Computed values

According to phonons alone in PBEsol, with the spins held in order, at 300 K, CuAu-type NiPt has a phonon-limited electrical resistivity at room temperature of 4.42 uOhm cm and a phonon-limited electron MFP at room temperature of 24.4 nm. According to DFT-r2SCAN, TaV2W2Si10 [P6222] has a net spin moment of 0.00 μ_B/atom. According to r2SCAN+rVV10, disodium hexatitanate (Na₂Ti₆O₁₃) [No. 12] has a rigidity modulus of 42 GPa and a Young's modulus of elasticity of 114 GPa. At the r2SCAN+rVV10 level, BiSb₄S₈ [No. 216] shows a spin polarization of the current (negative for minority spin) of 0.00 %, a r.m.s. velocity on the Fermi surface of 1.21 10⁵ m/s, a minimum plasma frequency over all directions of 1.08 eV, a resistivity–MFP product of 55.3 10⁻¹⁶ Ω m², a resistivity–mean free path product along the most favorable axis of 55.3 10⁻¹⁶ Ω m² and a ρλ along the worst axis of 55.3 10⁻¹⁶ Ω m². At the DFT-r2SCAN level, NbCo₂B [No. 14] shows a bulk elastic modulus of 241 GPa. At the HSE06+D3 level, Ag₂GeTeS₂ [No. 36] shows a calculated smallest direct band-gap energy Eg,dir of 1.54 eV, a D_calc of 5.49 g/cm^3 and an E_hull (compound itself excluded from the hull) of 68 meV atom⁻¹. At the r2SCAN+U level, CrTiNbO₆ [No. 102] shows a highest magnetic moment on any atom of 2.41 μB, a Js of 0.00 T and an energy of the lowest non-ferromagnetic order relative to the ferromagnetic state of -4 meV per magnetic atom. According to r2SCAN+DMFT at 600 K with J = 0.2 eV and a fixed double counting, paramagnetic, with an assumed rate for phonons, Co₇Ni₆ [No. 166] (j: 0.2, double counting: fixed, bands: r2scan, kelvin: 600) has a paramagnetic ρ_DMFT(600 K) of 45 uOhm cm.